Formula	Space group	System	Theory	VBM depth below vacuum [eV]
rhodochrosite (manganese(II) carbonate)	R-3c, no. 167	(10-14) surface plane, top layer O, then MnCO, from the bulk band edges	r2SCAN+U	6.36
BaGe2F6 (11-1)	C2/c, no. 15	top layer F, then Ge (out of GeF), F (out of GeF), F and Ge, from the bulk band edges	HSE06	7.48
beta-RbMnCl3·2H2O (021)	-	top layer ClH, then RbMnClH2O2, from the bulk band edges	r2SCAN+U	6.31
CuMg4O5	C2/m	(401) surface, ending in O over CuMg4O3, from the bulk band edges	r²SCAN	4.44
As2Te3O11 (010)	P-1, no. 2	top layer O (out of AsTeO), then O, O, AsTe (out of AsTeO) and O, from the bulk band edges	HSE06	8.09
Ba2P7Br	P21/m	(001) surface, ending in P over P and Ba, from the bulk band edges	HSE06	4.85
VB2O4	C2/c	(110) surface, ending in O over B, from the bulk band edges	HSE06	5.89
thallium iron selenide TlFe2Se2	Cmcm, no. 63	(110) surface plane, top layer Se, then Tl, from the bulk band edges	r²SCAN	4.01
hafnium zirconium oxide Hf7ZrO16	P-1, no. 2	(001) surface plane, top layer 2 O, then 2 Hf, 2 O, 2 O and HfZr, from the bulk band edges	r²SCAN	6.90
TiGeVO6 (110)	P42nm, no. 102	top layer 3 O, then Ti2Ge2V2O6, from the bulk band edges	r2SCAN+U	6.96
AgAsSe2	R-3m	(11-20) surface, ending in AgAsSe2 over AgAsSe2, from the bulk band edges	HSE06	4.85
ScAlCO (11-20)	P63mc, no. 186	top layer ScAlCO, then ScAlCO, from the bulk band edges	r²SCAN	4.24